DFT results

Calculations on the gas-phase reaction HfCpCl3 + C6H5OH → Hf(OC6H5)Cl3 + CpH (second reactant: a molecular model of a phenolic hydroxyl; surface modeled: an oxidised carbon mask, or a resist) with transition-state theory with Eckart tunneling on PW6B95-D3(BJ)//ωB97X-D3(BJ) (remark: not checked against measurements) yield a log10 of the high-pressure-limit rate constant (cm³ molecule⁻¹ s⁻¹) at 100 °C of -27.7, a log10 of the high-pressure-limit rate constant (cm³ molecule⁻¹ s⁻¹) at 200 °C of -25.3, a log10 of the high-pressure-limit rate constant (cm³ molecule⁻¹ s⁻¹) at 300 °C of -23.7 and a log10 of the high-pressure-limit rate constant (cm³ molecule⁻¹ s⁻¹) at 400 °C of -22.5.
Calculations on wurtzite AlN with Ca on 12.5% of the cation sites and Ge on 12.5% of the cation sites (stress-free, one quasi-random Al36Ca6Ge6N48 cell) with PBEsol (remark: the same calculation in HSE06 missed its lab check) yield a calculated band gap Eg (counting any defect levels) of 1.73 eV.
With r2SCAN, we obtain for Al on the Ni site at the Σ11 (113)[1-10] symmetric tilt grain boundary in fluorite NiSi2 (substituting on the most compressed Ni site, one solute atom per 0.72 nm²) (remark: not checked against measurements; the solute relaxes over 1 Å off that site) a ΔE_seg from a substitutional site in bulk NiSi2 (negative = attractive) of 0.67 eV.
Calculations on methoxo(methyl)bis(methylcyclopentadienyl)hafnium adsorbed on a full inhibitor layer of aniline (bound by aniline → C6H6N* + ½ H2; 2.0 per nm²), less one molecule per cell, on bare W(110) (1.48 nm² cell) with r2SCAN+rVV10 yield a d(C_ads–W_surf), shortest of 2.12 angstrom, a z(Hf, precursor) − z(top heavy atom, undisturbed layer) of 2.2 angstrom and a net Bader charge of the adsorbed molecule of -1.13 e.
Calculations on alpha-ThSi2-type lanthanum disilicide (r2SCAN structure) with PBEsol + Boltzmann transport with a constant mean free path (remark: not checked against measurements) yield a relative resistivity change in a transverse magnetic field (orbital effect, averaged over three axes, B times mean free path of 100 T nm) of 2.3 %, a relative resistivity change in a transverse magnetic field (orbital effect, averaged over three axes, B times mean free path of 1000 T nm) of 45 %, a longitudinal orbital MR ratio [ρ(B) − ρ(0)]/ρ(0) at Bℓ = 100 T nm, three-axis mean of 1.3 % and a longitudinal orbital MR ratio [ρ(B) − ρ(0)]/ρ(0) at Bℓ = 1000 T nm, three-axis mean of 25 %.
Calculations on gaseous GaH2(OH2)⁺ (singlet, cation of: aquadihydridogallium) with ωB97X-D3(BJ) yield a Ga Hirshfeld charge of 0.72 e, a Hirshfeld charge on each terminal H atom bonded to the central Ga of -0.04 e and a Hirshfeld charge on the aqua ligand of 0.36 e.
With r2SCAN, we obtain for an O atom (bonded to 3 In and 1 Zn; 3.29 Å from the defect) at an O vacancy (charge +2; the missing O was bonded to 2 In and 1 Zn; nearest metals In at 1.9 Å, Zn at 2.0 Å, In at 2.2 Å, In at 3.0 Å and In at 3.2 Å) in amorphous ternary oxide containing indium and zinc in a mole ratio of 5 to 1 (remark: not checked against measurements; a learned potential made the glass; the structure isn't a minimum in HSE06; without the cell's charged background, about 0.2 eV higher per unit of positive charge; with the core hole its sign may differ) an initial-state ΔBE(O 1s) vs. the O mean in the defect-free film of 0.09 eV and a change in the atom's initial-state O 1s binding energy on introducing the defect of -0.18 eV.
With transition-state theory on optB88-vdW//r2SCAN+rVV10, we obtain for bis(ethylcyclopentadienyl)ruthenium adsorbed on a full inhibitor layer of N,N-dimethylaniline (bound by PhNMe2 → C8H10N* + ½ H2; 2.2 per nm²) on pristine TiN(100) (1.78 nm² cell) (remark: not checked against measurements; its electronic state is in doubt; with estimated vibrations) an Arrhenius activation energy of molecular desorption at 250 °C of 0.88 eV, a log10(k_des/s⁻¹) for molecular desorption at 150 °C of 7.7, a log10(k_des/s⁻¹) for molecular desorption at 250 °C of 9.7 and a log10(k_des/s⁻¹) for molecular desorption at 350 °C of 11.1.
With r2SCAN, we obtain for an O atom (bonded to 3 In and 1 Ga; 2.78 Å from the defect) at an O vacancy holding one H (charge +1; as H on metal; the missing O was bonded to 3 In and 1 Zn; nearest metals In at 2.1 Å, In at 2.3 Å, Zn at 2.3 Å, In at 2.4 Å and Zn at 3.2 Å) in amorphous indium gallium zinc oxide with an atomic ratio of In:Ga:Zn = 4:2:3 (remark: such values missed their lab check; a learned potential made the glass) a ¹⁷O C_Q of 2.04 MHz and an electric-field-gradient (EFG) asymmetry η of 0.87.
Calculations on the reaction Ru(C6H6)(chd) → Ru(C6H6)* + chd (Ru(C6H6)(chd) = (benzene)(1,3-cyclohexadiene)ruthenium) at a full inhibitor layer of acetylacetone (enol) (bound by Hacac + NH2* → C5H7O2* + NH3; 3.4 per nm²), less one molecule per cell, on a-Si3N4 with 4.3 NH2/nm² and 4.3 NH/nm² (1.16 nm² cell) with rev-vdW-DF2//r2SCAN+rVV10 (remark: not checked against measurements; a spectator ligand has slipped on or left its metal; its edge-sharing tetrahedra may be unusually reactive; one patch of a glass that a learned potential made; the slab has a lower form) yield a reaction energy including product desorption, relative to the separated reactants of 2.96 eV.
Calculations on orthorhombic Pca2₁ HfO2 ((011) film at +2% biaxial strain, single domain, axis 1 the long one and 3 along the polarization as counted from fluorite) with LDA (remark: not checked against measurements) yield a piezoelectric coefficient e33 of -1.59 C m⁻², a piezoelectric coefficient e31 of -2.13 C m⁻², a piezoelectric coefficient e32 of -1.62 C m⁻², a piezoelectric coefficient e15 of -0.39 C m⁻² and a piezoelectric coefficient e24 of 0.64 C m⁻².
With HSE06+rVV10 on r2SCAN+rVV10 geometries, we obtain for one K atom on free-standing graphene with a four-atom hole (one C and its three neighbours) whose 6 rim atoms each carry one H (remark: not checked against measurements) a trans-sheet penetration energy barrier measured from the as-landed position of 1.53 eV.